With r2SCAN+SOC, we obtain for ordered Sn0.5Ge0.5 (P-3m1, no. 164) (at 4 gigapascals) a mean atomic volume of 27 Å³/atom.

With r2SCAN-L, we obtain for ordered Hg0.25Mg0.75Se (P-43m, no. 215) a mean atomic volume of 27 Å³/atom.

Calculations on Ti2Al (P63/mmc, no. 194) with MS2 yield a mean atomic volume of 16 Å³/atom.

Calculations on Sb2S2Se (R-3m, no. 166) (biaxially strained by -0.75% in the (0001) plane) with LDA (remark: doubtful: it relaxed to a cell whose proportions differ from the given one's by over 8%) yield a mean atomic volume of 24 Å³/atom.

With HSE06, we obtain for AuCuGa2Se4 (I-42m, no. 121) a mean atomic volume of 23 Å³/atom.

Calculations on Al5N3O3 (Pmm2, no. 25) with LDA yield a mean atomic volume of 11 Å³/atom.

With HISS+SOC, we obtain for La3CoSn (Pm-3m) (-0.8% biaxial strain in the (111) plane) a mean atomic volume of 29 Å³/atom.

With r2SCAN+rVV10, we obtain for Sc3RhNi2 (P4/mmm, no. 123) a mean atomic volume of 16 Å³/atom.

Calculations on chalcopyrite CuBSe2 (biaxially strained by +1% in the (001) plane) with r2SCAN+D3(BJ) yield a mean atomic volume of 17 Å³/atom.

With HSE06+D3(BJ), we obtain for WTiMo2S8 (P-6m2, no. 187) a mean atomic volume of 17 Å³/atom.

Calculations on Ta2RhSi2 (P4/mbm) with PBEsol yield a mean atomic volume of 15 Å³/atom.

With PBEsol, we obtain for NbWCN (Pmn21, no. 31) a mean atomic volume of 10 Å³/atom.

With PBEsol, we obtain for RaMg2SeS2 (Immm, no. 71) a mean atomic volume of 24 Å³/atom.

Calculations on ordered Sn0.2Ge0.1Si0.7 (R3m, no. 160) with PBEsol yield a mean atomic volume of 23 Å³/atom.

With r2SCAN, we obtain for ZrPdGe (P-62m, no. 189) a mean atomic volume of 17 Å³/atom.

Calculations on NaLiZrSe3 (C2/m, no. 12) (biaxially strained by +1.6% in the (001) plane) with PET-MAD-S 1.6 (machine-learned potential) yield a mean atomic volume of 23 Å³/atom.